Computed values

With HSE, we obtain for F replacing O in ZnInGaO4 (R3m, No. 160) (site 3a, local environment Ga: 1, Zn: 3, mean bond length at the site 1.98 Å) (remark: a further charge may be stable; this method missed its lab check) a highest thermodynamically stable charge state of 1 e and a lowest stable charge state q of 0.00 e.